Within PBE0-D3(BJ)/SMD//B3LYP-D4 with no outer waters, the aqueous conversion of [SrF(H2O)7]⁺ (distorted square antiprismatic, singlet) to [SrF(H2O)5]⁺ (octahedral, singlet) (balanced by liquid water) (remark: not checked against measurements) is found to have a standard Gibbs energy change at 25 °C of 8.5 kJ/mol.
Within ωB97M-V/SMD//B3LYP-D4 with no outer waters, the aqueous conversion of [AlCl(OH)(H2O)4]⁺ (octahedral, singlet) to [AlCl(OH)(H2O)3]⁺ (trigonal bipyramidal, singlet) (balanced by liquid water) (remark: not checked against measurements) is found to have a standard Gibbs energy change at 25 °C of 12.4 kJ/mol.